First-principles data

According to PBEsol, a (010) slab of Cd4SSeTe2 in Cm, monoclinic (8.8 Å film) has a VBM depth below vacuum of 5.52 eV. At the PBE level, Bi substituting for Hf (site 3 of 3) in HfTiN2 in C2 (16.7% Bi) shows an average DOS within approximately ±0.4 eV of the Fermi level of 0.411 states/eV per atom. Experiment gives ZnSiO3 (ilmenite, R-3) a density of 5.253 g/cm³ (X-ray density, powder X-ray diffraction). At the PBE level, ZnSiO3 in C2/m shows a D_calc of 4.408 g/cm³, a mean nearest-neighbor separation of 1.806 Å, an a of 11.04 Å, a unit cell dimension b of 2.805 Å, a cell parameter along the c axis of 7.627 Å and a conventional-cell β of 115.5 deg. At the PBE level, O_N in HfNZr in Pmn21, orthorhombic (1 in 8) shows an average DOS within approximately ±0.4 eV of the Fermi level of 0.469 states/eV per atom.